First-principles data

crystal, symmetry, method, bulk modulus K [GPa]
ZrCo2Zn, "Fm-3m, no. 225", r2SCAN meta-GGA, 130